[HSE06] In on P's site near the interface of Al2O3 on In-terminated InP(001), 4.7 Å into the InP from interface 2, the lower cation-terminated (001) face of InP against Al2O3, at a site bonded to 4 In (remark: one site in one model; a metastable level; includes a wider rearrangement of the stack; not converged with the cell's size; this method missed its lab check): +3/+1 CTL relative to the InP VBM = 0.48 eV